DFT results

PdAu7Ag4 (P-1), neutral Ag-on-Au antisite (site 4 of 4), 24-atom cell by PBEsol => electronic density of states near the Fermi level (within about 0.4 eV) 0.277 states/eV per atom